Simulation summary

When the (010) surface of MoNiB2 (P21/m) (12.1 Å film) is calculated with hybrid DFT (HSE06), the workfunction is 5.0 eV. When a Gd dopant on a La site (GdLa) in monoclinic LaNbO4 (sublattice concentration 1/4) is calculated with DFT (r2SCAN), the total magnetic moment per cell is 7 Bohr magnetons and the maximum atom-resolved spin moment is 6.753 Bohr magnetons.